First-principles data

* GaN, (Fe_Ga + V_N) complex, charge +2, spin 2, about Cs symmetry, nucleus: Fe with 3 N at 1.93 Å, part of the defect and with the most spin: hybrid DFT (HSE06) (remark: transition-metal guests' couplings missed their lab check; the orbital term is left out, and may be large) ⁵⁷Fe hyperfine principal value of smallest magnitude -12.8 MHz, principal value of A(⁵⁷Fe) with the middle absolute value -13.0 MHz, largest-magnitude principal value of the ⁵⁷Fe hyperfine tensor -23.4 MHz, ⁵⁷Fe Fermi contact hyperfine term due to core spin polarization -31.4 MHz